{"formula": "gas-phase EI fragmentation pathway Ru(C2H4)(CO)2 + e⁻ → [Ru(C2H4)(CO)]⁺ + CO + 2e⁻", "xc": "ωB97M-V//ωB97X-D3(BJ)", "remark": "not checked against measurements; unsure, as CCSD(T) disagrees", "thermochemical threshold at 0 K [eV]": 8.52}
{"formula": "gas-phase dissociative electron attachment e⁻ + AlMe3(thf) → AlMe2(thf)⁻ (as loosely held pieces) + CH3", "case": "thf: tetrahydrofuran", "xc": "ωB97M-V//ωB97X-D3(BJ)", "remark": "not checked against measurements", "thermochemical threshold at 0 K [eV]": 3.42}